First-principles data

[transition-state theory on optB88-vdW//r2SCAN+rVV10] amorphous SiO2 with 4.1 OH per nm², reaction O-H* + Ru(tmm)(CO)3 → O-Ru(CO)3(tmm·H)* (Ru(tmm)(CO)3 = tricarbonyl(trimethylenemethane)ruthenium) at a full inhibitor layer of butyl(dimethylamino)dimethylsilane (bound by SiMe2(nBu)(NMe2) + H* → SiC6H15* + C2H7N; 2.1 per nm²), less one molecule per cell,, 1.45 nm² cell, gas at 10 Pa (remark: not checked against measurements; from a constrained structure, not a true saddle; one patch of a glass that a learned potential made; the slab has a lower form; with estimated vibrations): Arrhenius activation energy of the reaction from the adsorbed state at 250 °C = 1.13 eV, log10 of the surface reaction rate constant relative to the adsorbed state, k in s⁻¹, T = 250 °C = 1.0, log kb (base 10, backward reaction, s⁻¹) at 250 °C = 2.0, log10 of the gross forward rate per site in s⁻¹ at 250 °C, not corrected for the reverse reaction = -5.0